## vacancy-ordered double perovskite cesium hafnium bromide
hybrid DFT (HSE06) results
theoretical minimum direct energy gap: 4.40 eV

## F6RhV (R-3, rhombohedral)
r²SCAN+U results
largest atomic magnetic moment: 1.51 μB
spontaneous magnetization: 0.00 T
E(lowest non-FM order) − E(FM): -1 meV per magnetic atom

## NaF2 (C2/m)
r²SCAN+rVV10 results
calculated density: 2.69 g/cc
cohesive energy per atom: 2.98 eV/atom

## As2Cu4Eu (R-3m, rhombohedral)
r²SCAN+rVV10 results
largest atomic magnetic moment: 6.72 μB
spontaneous magnetization: 0.71 T
magnitude of the spin polarization at the Fermi level: 42 %
E(lowest non-FM order) − E(FM): 5 meV per magnetic atom

## BaCrF6K (F-43m, cubic), double counting: following, kelvin: 600
PBEsol+DMFT at 600 K, paramagnetic results
max. long-lived local moment m_z (DMFT, PM phase): 2.9 μB
largest instantaneous local magnetic moment along one axis from DMFT: 3.00 μB

## MnV3O5 (P-1)
r²SCAN+U results
formation energy from the elements: -2.32 eV/atom

## Br5Cs4K (P4/mmm, tetragonal)
r²SCAN+rVV10 results
cell volume per atom: 37.1 A^3/atom

## Au2Lu7Te2 (Imm2, orthorhombic)
DFT (PBE) results
calculated density: 10.70 g/cc
decomposition energy (negative if stable): 7 meV atom⁻¹
cohesive energy per atom: 4.42 eV/atom
total DOS at the Fermi energy: 0.76 per eV per atom